Simulation summary

At the HSE06 level, rhombohedral Y$_{2}$SnTe [R-3m, No. 166] shows a computed band gap with spin-orbit coupling of 0.00 eV.